r²SCAN run on ScVP (Pnma) finished: orbital-resolved DOS at EF for Sc 3d (eV⁻¹ per Sc atom) = 0.55, orbital-resolved DOS at EF for V 3d (eV⁻¹ per V atom) = 0.81, orbital-resolved DOS at EF for P 3p (eV⁻¹ per P atom) = 0.048
r²SCAN run on ThRuSi₃ (I4mm) finished: orbital-resolved DOS at EF for Th 6d (eV⁻¹ per Th atom) = 0.26, orbital-resolved DOS at EF for Th 5f (eV⁻¹ per Th atom) = 0.24, orbital-resolved DOS at EF for Ru 4d (eV⁻¹ per Ru atom) = 0.38, orbital-resolved DOS at EF for Si 3p (eV⁻¹ per Si atom) = 0.17
r²SCAN run on MnCo₄Al₃ (Pmmm) finished: orbital-resolved DOS at EF for Mn 3d (eV⁻¹ per Mn atom) = 0.37, orbital-resolved DOS at EF for Co 3d (eV⁻¹ per Co atom) = 0.40, orbital-resolved DOS at EF for Al 3p (eV⁻¹ per Al atom) = 0.11
r²SCAN run on ScRh₂In (P4/mmm) finished: orbital-resolved DOS at EF for Sc 3d (eV⁻¹ per Sc atom) = 0.077, orbital-resolved DOS at EF for Rh 4d (eV⁻¹ per Rh atom) = 0.084, orbital-resolved DOS at EF for In 5s (eV⁻¹ per In atom) = 0.022, orbital-resolved DOS at EF for In 5p (eV⁻¹ per In atom) = 0.13
r²SCAN run on Ag₂Au₄Zn₅ (P2/m) finished: orbital-resolved DOS at EF for Ag 4d (eV⁻¹ per Ag atom) = 0.035, orbital-resolved DOS at EF for Au 5d (eV⁻¹ per Au atom) = 0.063, orbital-resolved DOS at EF for Zn 3d (eV⁻¹ per Zn atom) = 0.004
r²SCAN run on Ti2RhPd (P4/mmm) finished: orbital-resolved DOS at EF for Ti 3d (eV⁻¹ per Ti atom) = 1.16, orbital-resolved DOS at EF for Rh 4d (eV⁻¹ per Rh atom) = 0.26, orbital-resolved DOS at EF for Pd 4d (eV⁻¹ per Pd atom) = 0.19
r²SCAN run on MnZn6Ga2 (C2/m) finished: orbital-resolved DOS at EF for Mn 3d (eV⁻¹ per Mn atom) = 0.49, orbital-resolved DOS at EF for Zn 3d (eV⁻¹ per Zn atom) = 0.008, orbital-resolved DOS at EF for Ga 4s (eV⁻¹ per Ga atom) = 0.066, orbital-resolved DOS at EF for Ga 4p (eV⁻¹ per Ga atom) = 0.27
r²SCAN run on MnCu₆Au₅ (Immm) finished: orbital-resolved DOS at EF for Mn 3d (eV⁻¹ per Mn atom) = 0.45, orbital-resolved DOS at EF for Cu 3d (eV⁻¹ per Cu atom) = 0.11, orbital-resolved DOS at EF for Au 5d (eV⁻¹ per Au atom) = 0.088
r²SCAN run on Au2ZnIn (Pmmn) finished: orbital-resolved DOS at EF for Au 5d (eV⁻¹ per Au atom) = 0.090, orbital-resolved DOS at EF for Zn 3d (eV⁻¹ per Zn atom) = 0.005, orbital-resolved DOS at EF for In 5s (eV⁻¹ per In atom) = 0.11, orbital-resolved DOS at EF for In 5p (eV⁻¹ per In atom) = 0.48
r²SCAN run on YAu₂GaAl (P4/nmm) finished: orbital-resolved DOS at EF for Y 4d (eV⁻¹ per Y atom) = 0.80, orbital-resolved DOS at EF for Au 5d (eV⁻¹ per Au atom) = 0.092, orbital-resolved DOS at EF for Ga 4s (eV⁻¹ per Ga atom) = 0.028, orbital-resolved DOS at EF for Ga 4p (eV⁻¹ per Ga atom) = 0.27, orbital-resolved DOS at EF for Al 3p (eV⁻¹ per Al atom) = 0.43
r²SCAN run on ScV₆Ge₆ (P6/mmm) finished: orbital-resolved DOS at EF for Sc 3d (eV⁻¹ per Sc atom) = 0.13, orbital-resolved DOS at EF for V 3d (eV⁻¹ per V atom) = 0.40, orbital-resolved DOS at EF for Ge 4s (eV⁻¹ per Ge atom) = 0.007, orbital-resolved DOS at EF for Ge 4p (eV⁻¹ per Ge atom) = 0.063
r²SCAN run on Gd₂Ni₂Al (Immm) finished: orbital-resolved DOS at EF for Gd 5d (eV⁻¹ per Gd atom) = 0.72, orbital-resolved DOS at EF for Gd 4f (eV⁻¹ per Gd atom) = 0.041, orbital-resolved DOS at EF for Ni 3d (eV⁻¹ per Ni atom) = 0.49, orbital-resolved DOS at EF for Al 3p (eV⁻¹ per Al atom) = 0.69
r²SCAN run on Ca₆IrAg₅ (Cmmm) finished: orbital-resolved DOS at EF for Ca 3d (eV⁻¹ per Ca atom) = 0.65, orbital-resolved DOS at EF for Ir 5d (eV⁻¹ per Ir atom) = 0.25, orbital-resolved DOS at EF for Ag 4d (eV⁻¹ per Ag atom) = 0.025
r²SCAN run on ReGe₂ (C2/m) finished: orbital-resolved DOS at EF for Re 5d (eV⁻¹ per Re atom) = 0.87, orbital-resolved DOS at EF for Ge 4s (eV⁻¹ per Ge atom) = 0.022, orbital-resolved DOS at EF for Ge 4p (eV⁻¹ per Ge atom) = 0.10
r²SCAN run on Ti₂MoZn (P4/mmm) finished: orbital-resolved DOS at EF for Ti 3d (eV⁻¹ per Ti atom) = 1.07, orbital-resolved DOS at EF for Mo 4d (eV⁻¹ per Mo atom) = 0.65, orbital-resolved DOS at EF for Zn 3d (eV⁻¹ per Zn atom) = 0.022
r²SCAN run on La11Ag4Al9 (Cmmm) finished: orbital-resolved DOS at EF for La 5d (eV⁻¹ per La atom) = 0.73, orbital-resolved DOS at EF for La 4f (eV⁻¹ per La atom) = 0.092, orbital-resolved DOS at EF for Ag 4d (eV⁻¹ per Ag atom) = 0.048, orbital-resolved DOS at EF for Al 3p (eV⁻¹ per Al atom) = 0.33
r²SCAN run on SrZnAl3 (Cmcm) finished: orbital-resolved DOS at EF for Sr 4d (eV⁻¹ per Sr atom) = 0.34, orbital-resolved DOS at EF for Zn 3d (eV⁻¹ per Zn atom) = 0.010, orbital-resolved DOS at EF for Al 3p (eV⁻¹ per Al atom) = 0.23
r²SCAN run on La₅Ir₂In₂ (Cmce) finished: orbital-resolved DOS at EF for La 5d (eV⁻¹ per La atom) = 0.73, orbital-resolved DOS at EF for La 4f (eV⁻¹ per La atom) = 0.091, orbital-resolved DOS at EF for Ir 5d (eV⁻¹ per Ir atom) = 0.23, orbital-resolved DOS at EF for In 5s (eV⁻¹ per In atom) = 0.048, orbital-resolved DOS at EF for In 5p (eV⁻¹ per In atom) = 0.64
r²SCAN run on Sc₂MgCrC (P4/mmm) finished: orbital-resolved DOS at EF for Sc 3d (eV⁻¹ per Sc atom) = 0.46, orbital-resolved DOS at EF for Cr 3d (eV⁻¹ per Cr atom) = 0.33, orbital-resolved DOS at EF for C 2p (eV⁻¹ per C atom) = 0.037
r²SCAN run on HfTa₆Sn₆ (P6/mmm) finished: orbital-resolved DOS at EF for Hf 5d (eV⁻¹ per Hf atom) = 0.47, orbital-resolved DOS at EF for Ta 5d (eV⁻¹ per Ta atom) = 0.62, orbital-resolved DOS at EF for Sn 5s (eV⁻¹ per Sn atom) = 0.010, orbital-resolved DOS at EF for Sn 5p (eV⁻¹ per Sn atom) = 0.085
r²SCAN run on ZrV2Ru3 (P4/mmm) finished: orbital-resolved DOS at EF for Zr 4d (eV⁻¹ per Zr atom) = 1.09, orbital-resolved DOS at EF for V 3d (eV⁻¹ per V atom) = 0.79, orbital-resolved DOS at EF for Ru 4d (eV⁻¹ per Ru atom) = 0.45
r²SCAN run on YAu₄Zn₃ (R3̄m) finished: orbital-resolved DOS at EF for Y 4d (eV⁻¹ per Y atom) = 0.87, orbital-resolved DOS at EF for Au 5d (eV⁻¹ per Au atom) = 0.078, orbital-resolved DOS at EF for Zn 3d (eV⁻¹ per Zn atom) = 0.006
r²SCAN run on Ti8Ga4CN3 (P-3m1) finished: orbital-resolved DOS at EF for Ti 3d (eV⁻¹ per Ti atom) = 0.71, orbital-resolved DOS at EF for Ga 4s (eV⁻¹ per Ga atom) = 0.011, orbital-resolved DOS at EF for Ga 4p (eV⁻¹ per Ga atom) = 0.13, orbital-resolved DOS at EF for C 2p (eV⁻¹ per C atom) = 0.024, orbital-resolved DOS at EF for N 2p (eV⁻¹ per N atom) = 0.027
r²SCAN run on Ti₆Pt₇Al₁₆ (Fm3̄m) finished: orbital-resolved DOS at EF for Ti 3d (eV⁻¹ per Ti atom) = 0.71, orbital-resolved DOS at EF for Pt 5d (eV⁻¹ per Pt atom) = 0.11, orbital-resolved DOS at EF for Al 3p (eV⁻¹ per Al atom) = 0.19
r²SCAN run on CaLa₂MgIr (P4/mmm) finished: orbital-resolved DOS at EF for Ca 3d (eV⁻¹ per Ca atom) = 0.43, orbital-resolved DOS at EF for La 5d (eV⁻¹ per La atom) = 0.70, orbital-resolved DOS at EF for La 4f (eV⁻¹ per La atom) = 0.062, orbital-resolved DOS at EF for Ir 5d (eV⁻¹ per Ir atom) = 0.13
r²SCAN run on BaCu4As2 (R-3m) finished: orbital-resolved DOS at EF for Ba 5d (eV⁻¹ per Ba atom) = 0.49, orbital-resolved DOS at EF for Cu 3d (eV⁻¹ per Cu atom) = 0.075, orbital-resolved DOS at EF for As 4s (eV⁻¹ per As atom) = 0.010, orbital-resolved DOS at EF for As 4p (eV⁻¹ per As atom) = 0.23
r²SCAN run on SrIrGa₄ (Pmma) finished: orbital-resolved DOS at EF for Sr 4d (eV⁻¹ per Sr atom) = 0.20, orbital-resolved DOS at EF for Ir 5d (eV⁻¹ per Ir atom) = 0.26, orbital-resolved DOS at EF for Ga 4s (eV⁻¹ per Ga atom) = 0.031, orbital-resolved DOS at EF for Ga 4p (eV⁻¹ per Ga atom) = 0.23
r²SCAN run on CaLa₂Mg₉ (R3̄m) finished: orbital-resolved DOS at EF for Ca 3d (eV⁻¹ per Ca atom) = 0.83, orbital-resolved DOS at EF for La 5d (eV⁻¹ per La atom) = 1.82, orbital-resolved DOS at EF for La 4f (eV⁻¹ per La atom) = 0.14
r²SCAN run on HfTi₂V (P4/mmm) finished: orbital-resolved DOS at EF for Hf 5d (eV⁻¹ per Hf atom) = 0.89, orbital-resolved DOS at EF for Ti 3d (eV⁻¹ per Ti atom) = 1.17, orbital-resolved DOS at EF for V 3d (eV⁻¹ per V atom) = 0.42
r²SCAN run on Ca₅AgAu₄ (P4/mmm) finished: orbital-resolved DOS at EF for Ca 3d (eV⁻¹ per Ca atom) = 0.71, orbital-resolved DOS at EF for Ag 4d (eV⁻¹ per Ag atom) = 0.030, orbital-resolved DOS at EF for Au 5d (eV⁻¹ per Au atom) = 0.049
r²SCAN run on Ba₂NiPdIn₄ (Amm2) finished: orbital-resolved DOS at EF for Ba 5d (eV⁻¹ per Ba atom) = 0.42, orbital-resolved DOS at EF for Ni 3d (eV⁻¹ per Ni atom) = 0.52, orbital-resolved DOS at EF for Pd 4d (eV⁻¹ per Pd atom) = 0.17, orbital-resolved DOS at EF for In 5s (eV⁻¹ per In atom) = 0.048, orbital-resolved DOS at EF for In 5p (eV⁻¹ per In atom) = 0.47
r²SCAN run on Y₃MgNi₁₄ (R3m) finished: orbital-resolved DOS at EF for Y 4d (eV⁻¹ per Y atom) = 0.36, orbital-resolved DOS at EF for Ni 3d (eV⁻¹ per Ni atom) = 0.79